Calculated properties

formula & symmetry & case & method & remark & result \\
\hline
VGeO$_{4}$ & I$\bar{4}$ & - & PBEsol & - & electronic DOS in a window of about ±0.4 eV centered on the Fermi energy 0.368 states/eV per atom; spin polarization P close to the Fermi level 90.14 %; largest atomic spin magnetic moment 0.738 μB \\
ZrNi$_{2}$Zn$_{3}$ & P6/mmm & neutral Ni-on-Zn antisite defect ($\mathrm{Ni_{Zn}}$), 36-atom host supercell & PBEsol & - & electronic DOS in a window of about ±0.4 eV centered on the Fermi energy 0.618 states/eV per atom \\
TaNb$_{3}$Ir$_{8}$ & P1 & - & LDA & - & electronic DOS in a window of about ±0.4 eV centered on the Fermi energy 0.707 states/eV per atom \\
Cr3Si-type V$_{3}$Pt & - & Ga at the Pt position ($\mathrm{Ga_{Pt}}$), 1 of 8 replaced & rev-vdW-DF2 & - & electronic DOS in a window of about ±0.4 eV centered on the Fermi energy 1.146 states/eV per atom \\
TiF (titanium monofluoride) & - & Br at the F position ($\mathrm{Br_{F}}$) in a sheet, 1 of 18 replaced & r²SCAN+SOC & - & electronic DOS in a window of about ±0.4 eV centered on the Fermi energy 0.421 states/eV per atom \\
V$_{6}$Ge$_{2}$P & P31m & - & LDA & - & electronic DOS in a window of about ±0.4 eV centered on the Fermi energy 0.892 states/eV per atom \\
Sr$_{2}$MgAg$_{4}$Ga$_{3}$ & P$\bar{4}$m2 & - & TM & - & electronic DOS in a window of about ±0.4 eV centered on the Fermi energy 0.517 states/eV per atom \\
Y$_{6}$Ge$_{2}$As$_{3}$Se & P$\bar{1}$ & - & r2SCAN & - & electronic DOS in a window of about ±0.4 eV centered on the Fermi energy 0.332 states/eV per atom \\
MgTi4S8 & R-3m & - & HSE06 & - & electronic DOS in a window of about ±0.4 eV centered on the Fermi energy 0.357 states/eV per atom \\
MgPt$_{2}$In & P4/mmm & Fe at the Pt position ($\mathrm{Fe_{Pt}}$), 1 of 16 replaced & MS-PBEl & - & electronic DOS in a window of about ±0.4 eV centered on the Fermi energy 0.310 states/eV per atom; spin polarization P close to the Fermi level -1.24 %; cell spin magnetic moment 1.974 μB; largest atomic spin magnetic moment 2.385 μB \\
SnGe & Cm & neutral Sn-site vacancy ($\mathrm{V_{Sn}}$) (next to 3 Ge and 1 Sn), 36-atom host supercell & r2SCAN & doubtful: a label or description may not fit the structure that was computed & electronic DOS in a window of about ±0.4 eV centered on the Fermi energy 0.212 states/eV per atom \\
Ir$_{4}$RhCu$_{2}$ & Immm & - & LDA & - & electronic DOS in a window of about ±0.4 eV centered on the Fermi energy 1.035 states/eV per atom \\
MgZr$_{2}$Al & P4/mmm & neutral Zr-site vacancy ($\mathrm{V_{Zr}}$), 36-atom host supercell & r²SCAN+rVV10 & - & electronic DOS in a window of about ±0.4 eV centered on the Fermi energy 0.747 states/eV per atom \\
Ti$_{2}$MoAl$_{5}$ & P4/mmm & neutral Ti-on-Al antisite defect ($\mathrm{Ti_{Al}}$) (next to 8 Al and 4 Mo), 32-atom host supercell & r2SCAN & - & electronic DOS in a window of about ±0.4 eV centered on the Fermi energy 0.613 states/eV per atom \\
YTaGe & I4/mmm & neutral Ta interstitial, 30-atom cell & r²SCAN+SOC & - & electronic DOS in a window of about ±0.4 eV centered on the Fermi energy 0.647 states/eV per atom \\
Fe$_{8}$Co$_{2}$Si & C2/m & - & LDA & - & electronic DOS in a window of about ±0.4 eV centered on the Fermi energy 1.002 states/eV per atom; spin polarization P close to the Fermi level -12.65 %; largest atomic spin magnetic moment 2.426 μB \\
Ge$_{2}$Si$_{5}$C$_{5}$Sn$_{2}$ & R3m & Pb at the Ge position ($\mathrm{Pb_{Ge}}$) (site 2 of 2), 1 of 6 replaced & rev-vdW-DF2 & - & electronic DOS in a window of about ±0.4 eV centered on the Fermi energy 0.150 states/eV per atom \\
MgFe$_{6}$P$_{4}$ & P$\bar{6}$m2 & - & LDA (VWN) & - & electronic DOS in a window of about ±0.4 eV centered on the Fermi energy 1.048 states/eV per atom \\
ScIrCoB2 & I-4m2 & neutral Co vacancy, 25-atom cell & HSE06 & - & electronic DOS in a window of about ±0.4 eV centered on the Fermi energy 0.316 states/eV per atom \\
Rb2MoBr5I & I4mm & neutral Mo vacancy, 36-atom cell & PBEsol+SOC & - & electronic DOS in a window of about ±0.4 eV centered on the Fermi energy 0.358 states/eV per atom; cell spin magnetic moment 5.986 μB; largest atomic spin magnetic moment 1.687 μB; magnitude of the largest atomic orbital magnetic moment 0.156 μB \\
V$_{5}$S$_{8}$ (pentavanadium octasulfide) & C2/m & P at the vanadium position ($\mathrm{P_{V}}$) (site 1 of 3), with 5% phosphorus & r2SCAN & - & electronic DOS in a window of about ±0.4 eV centered on the Fermi energy 0.373 states/eV per atom; spin polarization P close to the Fermi level 82.95 %; cell spin magnetic moment 34 μB; largest atomic spin magnetic moment 1.967 μB \\
Hf$_{6}$CuGa$_{2}$ & P$\bar{6}$2m & Ge at the Ga position ($\mathrm{Ge_{Ga}}$), 1 of 6 replaced & MS1 & - & electronic DOS in a window of about ±0.4 eV centered on the Fermi energy 0.930 states/eV per atom \\
V3GaC2 & P63/mmc & neutral V vacancy (6-fold site), 48-atom cell & r2SCAN & - & electronic DOS in a window of about ±0.4 eV centered on the Fermi energy 0.510 states/eV per atom \\
CaIn$_{2}$SnTe$_{4}$ & P2/m & neutral Ca self-interstitial ($\mathrm{Ca_{i}}$), 32-atom host supercell & HSE06 & - & electronic DOS in a window of about ±0.4 eV centered on the Fermi energy 0.309 states/eV per atom \\
Ti$_{2}$Ni & Fd$\bar{3}$m & - & optPBE-vdW & - & electronic DOS in a window of about ±0.4 eV centered on the Fermi energy 1.531 states/eV per atom \\
Mg$_{3}$Zn$_{8}$Sn & P3m1 & neutral Mg-on-Zn antisite defect ($\mathrm{Mg_{Zn}}$) (site 2 of 4), 36-atom host supercell & r²SCAN+D3(BJ)-ATM & - & electronic DOS in a window of about ±0.4 eV centered on the Fermi energy 0.274 states/eV per atom \\
Y$_{4}$Ir$_{4}$Ga & C2/m & neutral Ga-on-Ir antisite defect ($\mathrm{Ga_{Ir}}$) (9-fold site), 27-atom host supercell & HSE06 & - & electronic DOS in a window of about ±0.4 eV centered on the Fermi energy 0.487 states/eV per atom \\
ScCu$_{4}$P$_{2}$ & P4$_{2}$/mnm & neutral Sc-site vacancy ($\mathrm{V_{Sc}}$), 28-atom host supercell & HSE06 & - & electronic DOS in a window of about ±0.4 eV centered on the Fermi energy 0.168 states/eV per atom \\
Ni6Sn7Bi & Pm & Pb substituting for Sn (site 5 of 7), 1 in 14 & LDA & - & electronic DOS in a window of about ±0.4 eV centered on the Fermi energy 0.478 states/eV per atom \\
ScRh$_{6}$Ga$_{5}$ & C2/m & - & vdW-DF2 & - & electronic DOS in a window of about ±0.4 eV centered on the Fermi energy 0.407 states/eV per atom \\
Y$_{2}$Ir$_{4}$GeSi$_{3}$ & P$\bar{4}$m2 & neutral Si self-interstitial ($\mathrm{Si_{i}}$), 30-atom host supercell & HSE06 & - & electronic DOS in a window of about ±0.4 eV centered on the Fermi energy 0.305 states/eV per atom \\
LaCo$_{2}$SiP & I4mm & neutral interstitial O ($\mathrm{O_{i}}$), 25-atom host supercell & r2SCAN & - & electronic DOS in a window of about ±0.4 eV centered on the Fermi energy 0.492 states/eV per atom; spin polarization P close to the Fermi level 12.22 %; cell spin magnetic moment 7.647 μB; largest atomic spin magnetic moment 1.176 μB \\